Crystal  Space group  Theory  Energy of formation [eV per atom]  observed
Ti5VCo2  P4/mmm  r²SCAN  -0.11  -
Ba2SrCl6  P-6  r2SCAN+rVV10  -2.98  -
Ti2OsCu3Al2  Pn-3m  GGA-PBE  -0.35  -
SrCN2  I4/mcm  r²SCAN  -0.95  SrCN2 (phase not stated): formation enthalpy = -72.5 kcal/mol, or -0.786 eV/atom (298 K)
La5NiPb3  P63/mcm  r²SCAN  -0.68  -
MgMn3As2  P4/nmm  r²SCAN  -0.43  -
Sr2MgP2  Cmc21  r2SCAN+rVV10  -1.24  -
Mn3VO6  P-3m1  r2SCAN+U  -2.11  -
clinopyroxene CaNiGe2O6  -  r2SCAN+U  -2.16  -
BaMg2F6  Fm-3m  r²SCAN  -3.93  -
MnSnF6  Fm-3m  r²SCAN  -2.81  -
NiIrZnAl  R3m  r²SCAN  -0.58  -